First-principles data

## CsSb(PO₄)₂ (P3̄, trigonal), electron self-trapping
DFT (r2SCAN) results
trapping energy: 1.34 eV
level below conduction band: 2.92 eV
distortion energy: 1.58 eV
hopping barrier: 0.67 eV

## SrLaAgSe₂S (Cmcm, orthorhombic), hole self-trapping
r2SCAN+rVV10 results
remark: no self-trapped carrier was found
trapping energy: 0.00 eV

## YF₃ (P6₃/m, hexagonal), electron self-trapping
DFT (r2SCAN) results
trapping energy: 0.99 eV
level below conduction band: 2.73 eV
distortion energy: 1.74 eV
hopping barrier: 0.11 eV

## Cd3SeS2 (Fdd2), self-trapped electron
r2SCAN+rVV10 results
remark: no self-trapped carrier was found
trapping energy: 0.00 eV

## Cu₂CdGeSe₂S₂ (C2, monoclinic), electron self-trapping
DFT (r2SCAN) results
remark: no self-trapped carrier was found
trapping energy: 0.00 eV

## K₂Ag₄S₃ (C2/m, monoclinic), electron self-trapping
DFT (r2SCAN) results
remark: no self-trapped carrier was found
trapping energy: 0.00 eV

## Sr₃BN₃ (P4/mmm, tetragonal), electron self-trapping
DFT (r2SCAN) results
remark: no self-trapped carrier was found
trapping energy: 0.00 eV

## BeCN₂ (I4̄m2, tetragonal), electron self-trapping
DFT (r2SCAN) results
remark: the carrier may be free
trapping energy: 0.74 eV
level below conduction band: 3.13 eV
distortion energy: 2.39 eV